First-principles data

As measured, bulk In2S3 (β, I41/amd) has a smallest direct gap of 2.03 eV (300 K, optical). HSE gives a two-dimensional (2D) nanosheet of In$_2$S$_3$ in R$\bar{3}$m (3-layer) a calculated minimum direct band gap of 1.950 eV.

PBEsol+D3 predicts that a sheet of In2GaSe2S in Cm (2 layers) has a calculated minimum direct band gap of 1.298 eV.

GGA-PBE predicts that the cubic RbBH$_4$ (001) surface in F$\bar{4}$3m (film 7.0 angstroms in thickness) has a calculated minimum direct band gap of 5.576 eV.

DFT-LDA predicts that Tl2ClI in Amm2 has a calculated minimum direct band gap of 1.476 eV.

In the lab, bulk CuBr (cubic, F-43m) shows a band gap of 2.94 eV (300 K, direct). r²SCAN gives the γ-CuBr (110) surface in F$\bar{4}$3m (film 4.0 angstroms in thickness) a calculated minimum direct band gap of 1.788 eV.

Measurements on bulk C (diamond, Fd-3m) find a smallest direct gap of 7.3 eV (298 K). RPBE+D3 gives the C (111) surface in Fd$\bar{3}$m (H-terminated 18.6 Å slab) a calculated minimum direct band gap of 2.465 eV.

HSE06@PBE predicts that HfSiO4 in Cmmm has a calculated minimum direct band gap of 3.767 eV.

GGA-PBEsol gives the HfZrO$_4$ (010) surface in P2$_1$/m (film 3.6 angstroms in thickness) a calculated minimum direct band gap of 3.723 eV.

HSE06@PBE predicts that a thin film exposing the (110) face of SrS (t ≈ 8 Å, outermost Sr atoms replaced with Ba) has a calculated minimum direct band gap of 3.011 eV.

Measurements on LiNbO3 (R3c) find a smallest direct gap of 3.9 eV (single crystal, 298 K, direct transition). HSE06@PBE predicts that ilmenite-type LiNbO$_3$ has a calculated minimum direct band gap of 5.905 eV.

DFT-LDA predicts that a two-dimensional (2D) nanosheet of InB$_2$N$_3$ in R$\bar{3}$c (2-layer) has a calculated minimum direct band gap of 2.393 eV.

r²SCAN predicts that the GaScO$_3$ (001) surface in C2/m (film 11.7 angstroms in thickness) has a calculated minimum direct band gap of 2.950 eV.

HSE06@PBE gives SnSi$_2$Ge$_3$ in Imm2 a calculated minimum direct band gap of 0.892 eV.

HSEsol gives a two-dimensional (2D) nanosheet of Sb$_2$Se$_2$Te in R$\bar{3}$m (1-layer slab) a calculated minimum direct band gap of 1.306 eV.

GGA-PBEsol gives the cubic Na$_3$SbSe$_4$ (001) surface (film 18.5 angstroms in thickness) a calculated minimum direct band gap of 1.032 eV.

In experiments on bulk GeO2 (hexagonal, quartz type, P3121), the band gap is 6.6 eV. HSE06@PBE predicts that the alpha-quartz GeO$_2$ (0001) surface in P3$_2$21 (film 7.6 angstroms in thickness) has a calculated minimum direct band gap of 4.605 eV.

GGA-PBEsol predicts that tetragonal LaVO$_4$ in I4$_1$/amd has a calculated minimum direct band gap of 3.036 eV.

HSE06@PBE gives the Li$_2$TaSbO$_6$ (11$\bar{2}$0) surface in R$\bar{3}$ (film 10.4 angstroms in thickness) a calculated minimum direct band gap of 3.964 eV.

r²SCAN predicts that the Cd$_4$S$_2$SeTe (010) surface in Cm (film 10.7 angstroms in thickness) has a calculated minimum direct band gap of 1.795 eV.

vdW-DF-cx gives the Na$_6$SbBi (11$\bar{2}$0) surface in P$\bar{6}$m2 (film 13.4 angstroms in thickness) (remark: doubtful: the gap is so narrow that the bands may be crossed or inverted) a calculated minimum direct band gap of 0.079 eV.

GGA-PBEsol predicts that the InGa$_2$Sb$_3$ (100) surface in I$\bar{4}$m2 (film 4.4 angstroms in thickness) has a calculated minimum direct band gap of 0.702 eV.

LAK predicts that HfZrSe$_4$ in I$\bar{4}$m2 has a calculated minimum direct band gap of 0.594 eV.

In the lab, bulk SnS2 (CdI2 type, P-3m1) shows a smallest direct gap of 2.88 eV (single crystal, forbidden direct transitions, optical absorption). HSE06@PBE gives the SnS$_2$ (001) surface in Fd$\bar{3}$m (film 10.4 angstroms in thickness) a calculated minimum direct band gap of 1.788 eV.

LAK gives Al$_2$NP in P3m1 (remark: doubtful: the gap is so narrow that the bands may be crossed or inverted) a calculated minimum direct band gap of 0.103 eV.